Simulation summary

Compound & Symmetry & Theory & Remark & Result \\
\hline
ordered Zn2Si0.5Ge0.5O4 & F-43m & rigid-ion Morse (force field) & - & average volume per atom 9.7 A^3/atom \\
Hf2Au2CuZnAl2 & P-4m2 & GGA-PBEsol & - & density of states within about 0.2 eV of the Fermi energy 0.344 states/eV per atom; Voigt–Reuss–Hill shear modulus 31.20 GPa; polycrystalline Young's modulus (Hill) 87.32 GPa; C11 192.0 GPa; C12 109.9 GPa; C13 130.8 GPa \\
ordered CaS0.5Se0.5 & R-3m & DFT-LDA & - & calculated bandgap 1.94 eV \\
Ag3Pt4Zn & I4/mmm & PET-OMAD-S (machine-learned potential) & - & average volume per atom 15.3 A^3/atom \\
CsS2Sc & C2/c & r2SCAN+SOC & - & hole conductivity effective mass (directional harmonic mean) 1.623 m₀ \\
Rb2SnTe4Zn & I-42m & HSE & - & softest optical mode frequency at q = 0 (negative if unstable) 45.55 1/cm \\
ordered Mg0.5Zn0.5S0.25Te0.75 & Cm & DFT-LDA & doubtful: it includes the strain energy of another functional's geometry & ΔHf -0.70 eV/atom \\
AgKSe4TaTl & I222 & DD-r2SCANH & - & calculated Eg^dir 3.009 eV \\